Computed values

r²SCAN gives a (331) slab of Ga₂In₆O₈Pt (No. 225) (In₂O (out of In₃GaO) termination above half a layer of O, 2 O, InGa (out of In₃GaO) and Pt) a Δz of surface In (positive away from the slab center) of -0.25 angstrom and a Δz of surface O (positive away from the slab center) of -0.06 angstrom.
r²SCAN gives a disordered solid solution of Cr₀.₂₅Ti₀.₇₅Rh₃ (No. 221) a formation energy per atom of -0.54 eV per atom.
r2SCAN+rVV10 with HSE06 band edges gives a F-on-Se substitution (F_Se) in CuGaLa₂Se₅ (No. 36) (Wyckoff site 4a, (x, y, z) = (0, 0.31, 0.34), atomic chemical potentials minimizing the defect formation energy) a defect formation energy at the valence band maximum (q = +1) of 0.52 eV, a defect formation energy at the valence band maximum (q = 0) of 1.86 eV and a defect formation energy at the valence band maximum (q = -1) of 2.97 eV.
r²SCAN gives the (101) surface of VGa (P4/mmm) (ending in VGa over VGa) a Δz of surface V (positive away from the slab center) of -0.14 angstrom and a Δz of surface Ga (positive away from the slab center) of 0.20 angstrom.